First-principles data

Q: What does MACE-MPA-0 (machine-learned potential) give for Zn₂InAlO₅ (P6₃/mmc) (-1% equibiaxial strain in (0001))?
A: The strain-induced change in total energy is 1.866 meV atom⁻¹ and the average in-plane normal stress (+ tensile, − compressive) is -2.567 GPa.